formula & symmetry & theory & ΔE$_f$ [eV/atom] \\
\hline
ordered Hf$_{0.5}$Zr$_{0.5}$N & P-6m2, hexagonal & r²SCAN & -1.88 \\
HfTiC & R3m, rhombohedral & r²SCAN & -0.76 \\